First-principles data

Task: estimate the golden rule with model ε(q) on k·p from HSE with spin-orbit coupling, exact exchange interpolated by composition result for AlGa2InSb4 strained by +2%.
Answer: log10 of the direct hole Auger coefficient Cp -28.33 cm⁶/s

Q: What does golden rule with model ε(q) on k·p from HSE with spin-orbit coupling, exact exchange interpolated by composition give for InAs strained by +1.25%?
A: The log10 of the direct hole Auger coefficient Cp is -26.62 cm⁶/s.